| crystal | space group | case | lab value | theory | result |
|---|---|---|---|---|---|
| Pt2La2SiAs | Imm2 | - | - | r²SCAN | crystallographic density D_x 9.48 g/cm³; decomposition energy ΔE_d (compound minus competing phases) 56 meV per atom; cohesive energy per atom 5.84 eV atom⁻¹; DOS at the Fermi level 0.43 per eV per atom |
| Pt6Ni2Si8H | P1 | spin-paired calculation | - | r²SCAN | crystallographic density D_x 10.69 g/cm³; DOS at the Fermi level 0.261 per eV per atom |
| RuNbSi2 | Pnnm | - | - | r²SCAN | crystallographic density D_x 7.26 g/cm³; decomposition energy ΔE_d (compound minus competing phases) 23 meV per atom; cohesive energy per atom 6.17 eV atom⁻¹; DOS at the Fermi level 0.35 per eV per atom |
| MgSb2O5 | P-1 | - | - | r²SCAN | crystallographic density D_x 4.35 g/cm³; decomposition energy ΔE_d (compound minus competing phases) 217 meV per atom; cohesive energy per atom 4.34 eV atom⁻¹ |
| Ti2LaNaO6 | R3 | - | - | r²SCAN | crystallographic density D_x 5.08 g/cm³; cohesive energy per atom 6.46 eV atom⁻¹ |
| Hg2Pt2Rh2Mg3H | I4/mmm | - | - | GGA-PBEsol | crystallographic density D_x 11.96 g/cm³; decomposition energy ΔE_d (compound minus competing phases) 111 meV per atom; DOS at the Fermi level 0.33 per eV per atom |
| WSeS | Pm | - | - | vdW-DF3-opt2 | crystallographic density D_x 8.49 g/cm³; decomposition energy ΔE_d (compound minus competing phases) 4 meV per atom |
| Ta3HfSi2 | Fmm2 | - | - | r²SCAN | crystallographic density D_x 13.02 g/cm³; decomposition energy ΔE_d (compound minus competing phases) 34 meV per atom; cohesive energy per atom 7.24 eV atom⁻¹; DOS at the Fermi level 0.54 per eV per atom |
| Ti5Zr3Hf | P-6m2 | - | - | r²SCAN | crystallographic density D_x 6.36 g/cm³; decomposition energy ΔE_d (compound minus competing phases) 38 meV per atom; cohesive energy per atom 5.18 eV atom⁻¹; DOS at the Fermi level 0.84 per eV per atom |
| Cd2Hg2TeS3 | Cmm2 | - | - | r2SCAN+rVV10 | crystallographic density D_x 6.42 g/cm³; decomposition energy ΔE_d (compound minus competing phases) 71 meV per atom; cohesive energy per atom 2.41 eV atom⁻¹ |
| AlGa3Nd4Sr4O16 | C2 | - | - | r²SCAN | crystallographic density D_x 6.50 g/cm³; decomposition energy ΔE_d (compound minus competing phases) 12 meV per atom |
| Cs2S2 | Pbam | - | Cs2S2 (Immm): density 3.83 g/cm³ | r2SCAN+rVV10 | crystallographic density D_x 4.07 g/cm³; decomposition energy ΔE_d (compound minus competing phases) -43 meV per atom; cohesive energy per atom 3.09 eV atom⁻¹ |
| LaYRu4Si4 | P4mm | - | - | r²SCAN | crystallographic density D_x 7.23 g/cm³; decomposition energy ΔE_d (compound minus competing phases) 151 meV per atom; cohesive energy per atom 6.00 eV atom⁻¹; DOS at the Fermi level 0.55 per eV per atom |
| VAuO3 | Pbcm | - | - | r²SCAN | crystallographic density D_x 6.01 g/cm³; decomposition energy ΔE_d (compound minus competing phases) 75 meV per atom; cohesive energy per atom 5.01 eV atom⁻¹ |
| TiZrN2 | P6_3/mmc | - | - | r²SCAN | crystallographic density D_x 6.46 g/cm³; decomposition energy ΔE_d (compound minus competing phases) 53 meV per atom; cohesive energy per atom 6.88 eV atom⁻¹; DOS at the Fermi level 0.23 per eV per atom |
| Ni2Pr2Br | P6_3/mmc | - | - | r2SCAN+rVV10 | crystallographic density D_x 6.82 g/cm³; decomposition energy ΔE_d (compound minus competing phases) -57 meV per atom; DOS at the Fermi level 0.85 per eV per atom |
| InCdSbTe | Pmn2_1 | - | - | r2SCAN+rVV10 | crystallographic density D_x 5.71 g/cm³; decomposition energy ΔE_d (compound minus competing phases) 15 meV per atom; cohesive energy per atom 2.66 eV atom⁻¹ |
| BaLu2Hf4S12 | C2/m | - | - | r2SCAN+rVV10 | crystallographic density D_x 5.11 g/cm³; decomposition energy ΔE_d (compound minus competing phases) 33 meV per atom; cohesive energy per atom 5.96 eV atom⁻¹ |
| Al7GaMn3CaTe16 | P1 | - | - | r²SCAN | crystallographic density D_x 4.53 g/cm³; decomposition energy ΔE_d (compound minus competing phases) 47 meV per atom; cohesive energy per atom 3.33 eV atom⁻¹ |
| AgTi12C8O8 | R-3m | - | - | r²SCAN | crystallographic density D_x 4.43 g/cm³; decomposition energy ΔE_d (compound minus competing phases) 160 meV per atom; cohesive energy per atom 6.71 eV atom⁻¹; DOS at the Fermi level 0.14 per eV per atom |
| In14PdGe6S28 | P-1 | - | - | r2SCANh | crystallographic density D_x 4.55 g/cm³; decomposition energy ΔE_d (compound minus competing phases) 109 meV per atom |
| ZnNa2GeO4 | Pna2_1 | - | - | r²SCAN | crystallographic density D_x 3.91 g/cm³; decomposition energy ΔE_d (compound minus competing phases) 7 meV per atom; cohesive energy per atom 4.24 eV atom⁻¹ |
| Sn9Ga6Ba2Sb2 | F-43m | - | - | r2SCAN+rVV10 | crystallographic density D_x 5.54 g/cm³; decomposition energy ΔE_d (compound minus competing phases) 22 meV per atom; cohesive energy per atom 3.42 eV atom⁻¹ |
| Co2Nd2NaSi2 | I4/mmm | - | - | GGA-PBEsol | crystallographic density D_x 5.42 g/cm³; decomposition energy ΔE_d (compound minus competing phases) 31 meV per atom; DOS at the Fermi level 0.76 per eV per atom |
| Ir8As8Te3Se5 | R3 | - | - | r2SCAN+rVV10 | crystallographic density D_x 10.94 g/cm³; decomposition energy ΔE_d (compound minus competing phases) 28 meV per atom; cohesive energy per atom 4.96 eV atom⁻¹ |
| Hf8ZnCd3Ca4O24 | Pmc2_1 | - | - | r²SCAN | crystallographic density D_x 7.89 g/cm³; decomposition energy ΔE_d (compound minus competing phases) 15 meV per atom; cohesive energy per atom 6.53 eV atom⁻¹ |
| Ga3La4Si3ClF | R3m | - | - | r2SCAN+rVV10 | crystallographic density D_x 5.54 g/cm³; decomposition energy ΔE_d (compound minus competing phases) 66 meV per atom; cohesive energy per atom 4.97 eV atom⁻¹; DOS at the Fermi level 0.22 per eV per atom |
| Al3Y | P6_3/mmc | - | Al3Y (hexagonal, high-temperature): density 3.6 g/cm³ | r²SCAN | crystallographic density D_x 3.63 g/cm³; cohesive energy per atom 4.13 eV atom⁻¹; DOS at the Fermi level 0.442 per eV per atom |
| PtFe2 | I4_1/amd | - | - | r²SCAN | crystallographic density D_x 12.69 g/cm³; decomposition energy ΔE_d (compound minus competing phases) 34 meV per atom; cohesive energy per atom 5.22 eV atom⁻¹; DOS at the Fermi level 0.64 per eV per atom |
| Rh5KP3 | Cmcm | - | - | r²SCAN | crystallographic density D_x 7.38 g/cm³; cohesive energy per atom 4.87 eV atom⁻¹; DOS at the Fermi level 0.552 per eV per atom |
| Mn2BaLi6K3O8 | C2/c | - | - | r2SCAN+U | crystallographic density D_x 3.45 g/cm³; decomposition energy ΔE_d (compound minus competing phases) 48 meV per atom |
| Sn3Pt2CoTe3 | Pca2_1 | - | - | r²SCAN | crystallographic density D_x 9.67 g/cm³; decomposition energy ΔE_d (compound minus competing phases) 53 meV per atom; cohesive energy per atom 4.02 eV atom⁻¹; DOS at the Fermi level 0.27 per eV per atom |